First-principles data

hydroxylated m-HfO2(-111) slab carrying 2.3 terminal OH and 2.3 bridging OH groups per square nanometre, reaction O-H* + MgCp2 → O-Mg(C5H5)* + CpH (first ligand exchange), lateral cell size 1.31 nm² by RPBE//r2SCAN+rVV10 (remark: r2SCAN+rVV10 missed its lab check on barriers; a higher saddle may lie on the way; a lower path may exist; other bonds change too) => E(TS) − E(separated reactants) 0.84 eV, ΔE‡_rev (adsorbed products → TS) 0.89 eV
amorphous oxide with a metal composition of In:Ga:Zn = 4:1:1, H atom (neighbours In at 1.80 Å (which has 5 O), In at 2.22 Å (4 O); nearest O at 2.48 and 2.70 Å; H at 2.28 Å) at an O vacancy holding two H (charge 0; as two H on metals; the missing O was bonded to 4 In; nearest metals In at 2.1 Å, In at 2.2 Å, In at 2.3 Å, In at 2.4 Å and Ga at 3.2 Å) by LAK on r2SCAN geometries (remark: such values missed their lab check, which had only other elements; a learned potential made the glass) => quadrupolar coupling C_Q(²H) 0.056 MHz, quadrupolar asymmetry parameter ηQ 0.24
clean Ir(111), O atom (bonded to C; one of 3 alike) of intact adsorbed Co(CO)3(NO), adsorbed at a surface density of 0.98 × 10¹⁴ per cm² by r2SCAN ΔSCF on r2SCAN+rVV10 geometries (remark: not checked against measurements; at best metastable, as a reacted form is lower) => O 1s BE shift (after adding the work function of the surface without adsorbates, reference: O attached to C in Co(CO)3(NO) vapor) -3.24 eV, O 1s BE shift, initial-state part (adsorbate-free surface WF added, reference: O bonded to C in gas-phase Co(CO)3(NO)) -0.40 eV, O 1s BE shift due to final-state effects, referenced to O bound to C in Co(CO)3(NO) vapor (WF of the adsorbate-free surface added to the BE) -2.84 eV
GaAl7N8 (Cm), Gd on Ga's site, an ordered alloy, with the pure elements as reservoirs by HSE06 (remark: the guest's 4f shell is frozen; not checked against measurements) => energy of defect formation with the Fermi level at the gap centre 0.20 eV, stable charge state q at midgap EF 0.00 e, energy of formation for net charge +1 with the electron chemical potential at the VBM -0.04 eV, energy of formation for net charge 0 with the electron chemical potential at the VBM 0.20 eV
F-decorated V_O near the interface between SiO2 and the polar GaN surfaces, SiO2/GaN interface #1 (Ga-polar, (0001)), 0.7 Å on the amorphous SiO2 side by HSE06 (remark: one site in one model; not checked against measurements) => F binding energy (positive if bound) relative to interstitial F 4.2 Å into amorphous SiO2, Fermi level at the VBM of GaN 3.66 eV
regular As-As bond with added H and F near the interface of Al2O3 on As-terminated In0.5Ga0.5As(001), 1.2 Å deep in In0.5Ga0.5As, interface 1, top As-terminated In0.5Ga0.5As(001)/Al2O3 interface by HSE06 (remark: one site in one model; the defect moves or rebonds away from this site; includes a wider rearrangement of the stack; not checked against measurements) => Eb (>0 bound, free-atom H and F reference), q = +2 conserved 7.28 eV
NiF2 surface with (110) orientation, reaction Ni* + 2 F* + Si(CH3)3(OCH3)(g) → Ni vacancy + NiF(OCH3)(g) + SiF(CH3)3(g) at a top Ni atom (originally bonded to 5 F), A = 1.20 nm² per surface cell by HSE06-D3(BJ)//r2SCAN+rVV10 (remark: r2SCAN+rVV10 missed its lab check on which materials etch) => overall reaction energy per atom removed 4.75 eV
Al(acac)(CH3)2* = Al(CH3)2* + acac* over Mo(321), acac: acetylacetonate by harmonic transition-state theory on rev-vdW-DF2 (remark: this method missed its lab check on barriers) => log10 of the forward rate constant in s⁻¹ at 200 °C 12.3, log10 of the forward rate constant in s⁻¹ at 300 °C 12.4, log10 of the forward rate constant in s⁻¹ at 400 °C 12.5, log10 of the backward rate constant in site⁻¹ s⁻¹ at 300 °C and unit coverages 10.9
bimolecular gas-phase exchange CrO2Cl2 + SiH(CH3)3 → CrH(O)2Cl + SiCl(CH3)3 by CCSD(T)//ωB97X-D3(BJ) (remark: not checked against measurements; a species has a lower, rearranged form) => enthalpy change of the reaction at 298 K -29.7 kJ/mol
ZB indium phosphide, indium-site silver, in the q = -2 charge state by r²SCAN (remark: such values missed their lab check, which had only other elements; one k-point can split like atoms by about 0.3 eV) => initial-state chemical shift of the P 2p binding energy with respect to the defect-free host, averaged over 4 atoms located 2.5 Å from the center of the defect -0.84 eV, initial-state chemical shift of the In 3d binding energy with respect to the defect-free host, averaged over 12 atoms located 4.1 Å from the center of the defect -0.58 eV
Si0.5Ge0.5(100)-2×1 with 1 ML of Cl (one on every dimer atom), reacted NF3 (split into FN (on Ge and Si), F (on Si) and F (on Ge)), adsorbed at a surface density of 0.82 × 10¹⁴ per cm² by r2SCAN on r2SCAN+rVV10 geometries (remark: one random arrangement of the alloy; other products may be lower) => adsorbate-induced vacuum level shift relative to the adsorbate-free surface 0.12 eV
Ge dangling bond back-bonded to three Ge atoms near the GeO2/Ge(001) interface, 0.9 Å into the Ge from interface 1, total charge 0, reaction: Ge-F + H2O → Ge-OH + HF by r2SCAN + harmonic transition-state theory (remark: one path at one site in one model; HSE06 and r2SCAN have different tops; only H's modes are counted, with one too many at the saddle; no tunnelling; not checked against measurements) => deuterium kinetic isotope effect (kH/kD) on the forward rate constant at 125 °C 2.5, deuterium kinetic isotope effect (kH/kD) on the forward rate constant at 400 °C 1.6, kinetic isotope effect on the reverse rate constant, kH/kD, at 125 °C 1.8, kinetic isotope effect on the reverse rate constant, kH/kD, at 400 °C 1.4
indium gallium oxide (amorphous, 1 In per 1 Ga), In atom (with a share of the trapped electrons; neighbours O at 2.07, 2.09, 2.18 and 2.40 Å; nearest metal In at 2.66 Å; 2.68 Å from the defect) at interstitial H (charge -1; as a hydroxyl; nearest metals Ga at 2.3 Å, Ga at 2.6 Å, In at 2.6 Å, Ga at 2.6 Å and In at 2.7 Å) by LAK on r2SCAN geometries (remark: such values missed their lab check, which had only other elements; a learned potential made the glass; metals trap two of the electrons, and in HSE06 such forms are almost never as stable as charge +1; includes a lasting rearrangement of the glass) => ¹¹⁵In nuclear quadrupole coupling constant (C_Q) -331 MHz, quadrupolar asymmetry parameter ηQ 0.58
amorphous In-Ga-Zn oxide (In:Ga:Zn = 3:1:1), O atom (bonded to 2 In and 1 Zn; 3.80 Å from the defect) at an O vacancy (charge +2; the missing O was bonded to 2 In and 1 Ga; nearest metals Ga at 1.7 Å, In at 2.1 Å, In at 2.3 Å, In at 3.2 Å and Ga at 3.3 Å) by r²SCAN (remark: not checked against measurements; a learned potential made the glass; without the cell's charged background, about 0.2 eV higher per unit of positive charge; with the core hole its sign may differ) => ΔEB(O 1s, initial state) with respect to the pristine-film O average -0.88 eV, O 1s binding energy shift without final-state effects, relative to the same atom in the absence of the defect -0.18 eV
initially bare Rh(100), after adsorbing 10.5 Cl per nm², removal of one surface atom as Rh(g), 1.15 nm² cell by rev-vdW-DF2//r2SCAN+rVV10 (remark: not checked against measurements; an upper bound; r2SCAN+rVV10's magnetism here may be an artefact) => lowest-energy removal cost among the sites examined, any ligands taken off the surface 6.27 eV
superlattice of alternating (100) layers of anatase TiO2 and ZrO2, period of 2 and 2 cation planes, zero-stress cell, symmetry P2/c, ideal anatase frame by r2SCAN+rVV10 (remark: this method missed its lab check) => polar soft-mode frequency ωSM along a 253 cm^-1, soft-mode frequency along the b axis 83 cm^-1, wavenumber of the soft transverse optical phonon polarised along c 185 cm^-1, relative contribution of the soft mode to the lattice dielectric constant along a 0.39, fraction of the b-axis ionic permittivity due to the soft mode 0.20, c-axis soft-mode contribution normalized to the c-axis ionic dielectric constant 0.22
dititanium nitride (P42/mnm), Br_i migration by r2SCAN+rVV10 on rescaled r2SCAN geometries (remark: not checked against measurements; the small cell strains the saddle, raising its energy) => migration energy Em along [001] excluding zero-point energy 0.09 eV, energy barrier for [001] diffusion with zero-point vibrational energy from r2SCAN 0.08 eV
Ga DB (N_3 back-bonds) with added S, Si3N4 on polar GaN, near-interface, 0.6 Å deep in GaN, interface 1, Ga-face (0001) GaN/Si3N4 by HSE06 (remark: one site in one model; the passivant also bonds to other atoms; its rebonding leaves an atom further out short of a bond) => total spin magnetisation in charge state +2 1 μ_B, S–N bond length, the shortest bond of the S atom, in charge state +2 1.648 Å, intrinsic atomic orbital charge, S atom, q = +2 0.38 e, maximum Hirshfeld spin moment on a single atom (N), charge state +2 0.41 μ_B
cobalt (P63/mmc), step edge parallel to [0001] between (10-10) terraces, not reconstructed, height of one monolayer by PBEsol (remark: the same calculation in r2SCAN+rVV10 missed its lab check) => step energy per unit length normalized to that of the step along [-12-10] 1.22, formation energy per unit step length extrapolated to the non-interacting step limit from terrace widths between 3.7 and 13.5 Å 160.1 meV/Å
gas-phase dissociative electron attachment e⁻ + Ti(NH2)3(NMe2) → Ti(NH2)3⁻ + NMe2 by CCSD(T)//ωB97X-D3(BJ) (remark: not checked against measurements; a ground state's spin is unsure) => thermodynamic threshold (T = 0 K) 3.53 eV
zirconium disilicide (Cmcm), In impurity, element-rich limits at μi = μi(pure element) or where a vacancy formation energy reaches zero, other compounds neglected by r²SCAN (remark: this method missed its lab check) => activation energy for Si-vacancy-mediated diffusion at equilibrium under Zr-rich conditions, referenced to the most stable site 1.22 eV, equilibrium Ea for Si-vacancy-assisted diffusion from the ground-state site, Si-rich 2.01 eV
the reaction Hf(MeCp)2(NH2)* → Hf(MeCp)2* + NH2* on Hf/N-terminated HfN(100) by r2SCAN+rVV10//rev-vdW-DF2 (remark: this method puts whole depositions too far uphill) => energy of reaction with all species adsorbed separately 0.41 eV
diplatinum silicide (I4/mmm), free-standing (112) nanofilm (thickness 1.22 nm), 6-atomic-layer-thick film by r²SCAN => electronic density of states at the Fermi energy, N(EF) 0.264 states/(eV atom)
clean Al(111), gain peak (mostly the C-H stretch of CH bonded to two C and Ru) in the infrared difference spectrum (after less before, reacting groups only, field normal to the surface, 20 cm-1 line width) of the step RuCp2 → Ru(C5H5)* + C5H5*, A_cell = 1.1 nm² by r2SCAN+rVV10 (remark: not checked against measurements; the product may have lower forms) => IR intensity gain per cell, expressed as a single line of equal peak height 2.8 km/mol